Computed values

GGA-PBE predicts that AlNiCo [I4mm] (-1.5% uniaxial deformation along [110]) has a net magnetic moment of 0.30 μB per atom.